compound & symmetry & case & method & remark & result \\
\hline
ordered Si$_{0.5}$Ge$_{0.25}$Sn$_{0.25}$ & #115 & (110) plane strained biaxially by +0.5% & PBEsol & - & energy relative to the unstrained cell 0.413 meV/atom; mean in-plane stress, positive in tension 0.607 GPa \\
ordered Ta$_{0.5}$Nb$_{0.5}$Ru & #123 & (001) plane strained biaxially by -1.6% & PBEsol & doubtful & energy relative to the unstrained cell 7.669 meV/atom \\